{"formula": "intermetallic Li2PdAl", "sg": "F-43m, cubic", "case": "r2SCAN-relaxed structure", "xc": "r²SCAN", "average Fermi velocity [×10⁵ m/s]": 9.77}
{"formula": "amorphous SiO2 with 4.1 OH per 100 Å² of surface", "case": "reaction [C2F3O2]* + Mo(CO)6 → [C2F3O2]Mo(CO)5* + CO at a full inhibitor layer of CF3COOH (bound by CF3COOH + OH* → C2O2F3* + H2O; 3.4 per nm²), less one molecule per cell,, supercell area 1.45 nm², p_gas = 10 Pa", "xc": "transition-state theory on HSE06-D3(BJ)//r2SCAN+rVV10", "remark": "not checked against measurements; an unconfirmed saddle; one patch of a glass that a learned potential made; the separated products may be too high; the slab has a lower form; with estimated vibrations", "log10 of the site-normalized net reaction rate in s⁻¹ at 150 °C, with competing channels neglected": -10.6, "log10 of the site-normalized net reaction rate in s⁻¹ at 250 °C, with competing channels neglected": -8.5, "log10 of the site-normalized net reaction rate in s⁻¹ at 350 °C, with competing channels neglected": -7.0}
{"formula": "SiH3N(CH3)2* → SiH2N(CH3)2* + H* on Si-terminated TiSi(210) (b < c < a)", "xc": "optB88-vdW//rev-vdW-DF2", "remark": "not checked against measurements", "reaction energy with each species adsorbed separately [eV]": -0.20}
{"formula": "a-InGaO (In:Ga = 1:2)", "case": "O atom (bonded to 2 In and 2 Ga at 1.89 to 2.24 Å), undefected host, quenched structure no. 2", "xc": "LAK on r2SCAN geometries", "remark": "such values missed their lab check; a learned potential made the glass; the sign means little, as η is near 1", "¹⁷O quadrupole coupling constant (C_Q) [MHz]": 2.41}
{"formula": "an O vacancy near the interface of Al2SiO5 on GaN(0001)", "case": "5.0 Å into the amorphous Al2SiO5 from interface 1, the Ga face, (0001), of GaN against Al2SiO5, total charge +1, reaction: H in the O vacancy → the vacancy + H on a nearby anion", "xc": "r2SCAN + transition-state theory with a kT/h prefactor", "remark": "one path at one site in one model; not checked against measurements", "decadic logarithm of the forward rate constant in 1/s, corrected for zero-point energy, at 125 °C": -19.3, "decadic logarithm of the forward rate constant in 1/s, corrected for zero-point energy, at 400 °C": -5.9}
{"formula": "amorphous 1:3:6 indium-gallium-zinc oxide", "case": "Zn atom (bonded to 3 O and 1 H; to 4 O without the defect; 1.78 Å from the defect) at an O vacancy holding one H (charge +1; as H on metal; the missing O was bonded to 1 In, 1 Ga and 2 Zn; nearest metals Ga at 1.9 Å, Zn at 2.0 Å, Zn at 2.4 Å, In at 2.8 Å and Zn at 3.6 Å)", "xc": "r²SCAN", "remark": "not checked against measurements; a learned potential made the glass; without the cell's charged background, about 0.2 eV higher per unit of positive charge; with the core hole its sign may differ", "Zn 1s XPS binding energy shift (initial-state approximation) referenced to the mean of all Zn sites in the defect-free film [eV]": 1.08, "initial-state contribution to the Zn 1s binding energy shift, referenced to the same atom with no defect present [eV]": 0.86}
{"formula": "low-density amorphous InGaZnO4 (5.53 g/cm³)", "case": "Ga atom (bonded to 4 O at 1.82 to 1.86 Å), undefected host, quenched structure no. 6", "xc": "r²SCAN", "remark": "such values missed their lab check; a learned potential made the glass", "gallium-71 quadrupolar coupling C_Q [MHz]": 11.2, "asymmetry parameter η of the electric field gradient tensor": 0.73}
{"formula": "the 180° domain wall on (100) in polar orthorhombic (Pca21) ZrO2", "case": "with the tetragonal pattern reversed and the polar layers in register, strained across the polar axis by 0% along a and +1.5% along b", "xc": "HSE06 on r2SCAN+rVV10 geometries", "remark": "not checked against measurements", "calculated VBM–CBM gap (of a single domain, on the supercell's k-mesh) [eV]": 5.53, "calculated VBM–CBM gap (with the walls, on the supercell's k-mesh) [eV]": 5.25, "valence band edge relative to the single-domain value [eV]": 0.18, "conduction band offset relative to a single domain [eV]": -0.11}
{"formula": "transformation of surface-bound Ti(NH)I into surface-bound Ti(HI)N on the nitrogen/titanium-terminated (100) face of TiN", "xc": "harmonic transition-state theory on optB88-vdW//rev-vdW-DF2", "remark": "the same calculation in rev-vdW-DF2 missed its lab check on barriers", "base-10 logarithm of the forward reaction rate constant in s⁻¹ at 200 °C": -17.9, "base-10 logarithm of the forward reaction rate constant in s⁻¹ at 300 °C": -12.4, "base-10 logarithm of the forward reaction rate constant in s⁻¹ at 400 °C": -8.6, "lg(k_rev/s⁻¹) at 300 °C": 10.5}
{"formula": "perovskite (SrTiO3)_8 containing 4 substitutional Ba at Sr positions", "case": "one quasi-random cell, (001) film at -1% biaxial strain, space group P42mc, pseudocubic axes a ≤ b, single domain at 0 K and fixed strain", "xc": "GGA-PBEsol", "remark": "the same calculation in r2SCAN+rVV10 missed its lab check; for one orientation of the dopants; the cell is polar, so this may be a frozen ferroelectric's response; r2SCAN+rVV10 missed a lab check of how strain shifts anatase's soft mode; omits the quantum motion that keeps real SrTiO3 non-polar", "field-induced polarization perpendicular to the film at 1 MV/cm, for the softer field polarity [μC/cm2]": 3.79, "out-of-plane energy storage density at 1 MV/cm (softer polarity) [J/cm³]": 1.93}
{"formula": "reaction MoHCp2* → MoH(Cp)* + (Cp)* on Mo(110)", "xc": "rev-vdW-DF2", "remark": "the saddle has no imaginary mode on a rigid slab", "Mo–C distance in the transition state, breaking bond [Å]": 3.03, "Q_ads^TS (Bader, net) [e]": -1.28, "zero-point vibrational energy correction to the forward reaction barrier [eV]": 0.01}
{"formula": "the reaction CH3CH2CHC* → CH3CHCHC* + H* on Si-terminated C54-TiSi2(111)", "xc": "RPBE//rev-vdW-DF2", "reaction barrier measured from the adsorbed reactant [eV]": 1.22}
{"formula": "surface-bound SiH4 on silicon-terminated NbSi2(10-12)", "xc": "detailed balance with unit sticking on r2SCAN+rVV10//rev-vdW-DF2", "remark": "the same calculation in rev-vdW-DF2 missed its lab check on binding energies; some starts fell apart, so it may be short-lived", "log10(k_des/s⁻¹) at 200 °C": 6.7, "log10(k_des/s⁻¹) at 300 °C": 8.3, "log10(k_des/s⁻¹) at 400 °C": 9.4}
{"formula": "hexagonal GaN", "case": "Au at the Ga position, overall spin moment 3 μB when the defect charge is +1, 2 μB when it is 0", "xc": "r²SCAN", "remark": "such values missed their lab check", "0 K emission peak width (FWHM) for capture of a CBM electron by the +1 charge state [eV]": 0.30}
{"formula": "amorphous 5:1:6 indium-gallium-zinc oxide", "case": "In atom (bonded to 5 O; 3.29 Å from the defect) at an O vacancy holding one H (charge +1; as H on metal; the missing O was bonded to 3 In; nearest metals In at 2.1 Å, In at 2.3 Å, In at 2.6 Å, In at 2.9 Å and In at 3.3 Å)", "xc": "r²SCAN", "remark": "such values missed their lab check, which had only other elements; a learned potential made the glass", "¹¹⁵In nuclear quadrupole coupling constant (C_Q) [MHz]": -124, "asymmetry parameter η of the electric field gradient tensor": 0.78}
{"formula": "breaking of the Si–O bond by an aqueous F⁻ ion in a Si(NHSiH3)2(OH)-OSiH3 cluster representing silicon oxynitride", "case": "3 added explicit waters, c(etchant) = 1 mol/L, along the associative path", "xc": "ωB97M-V/SMD//B3LYP-D4", "remark": "this method missed its lab check", "ΔG‡ at 25 °C (maximum rise in G from the reactants or any prior minimum) [kJ mol⁻¹]": 68.7, "log10 of the Eyring rate constant per bond (s⁻¹) at 25 °C and 1 M etchant": 0.8, "Eyring log(k_2/M⁻¹ s⁻¹) per bond at 25 °C and infinite dilution": 0.8}